GAM run on Nb1 S5 Se3 W3 in P3m1 finished: N(E) within ~0.4 eV of EF = 0.212 states/eV per atom
WC run on NiSi2 (nickel silicide) in Fm-3m, neutral V_Ni defect, 24 atoms per supercell finished: N(E) within ~0.4 eV of EF = 0.292 states/eV per atom
DFT-HSE06 run on Zr-Pd-Zn-Al compound Zr3Pd3Zn2Al in Cm finished: N(E) within ~0.4 eV of EF = 0.516 states/eV per atom
r2SCAN-L run on Ta3NbV2C6 (tantalum niobium vanadium carbide) in P4mm, Hf_V defect (site 1 of 2), 1 out of 8 finished: N(E) within ~0.4 eV of EF = 0.409 states/eV per atom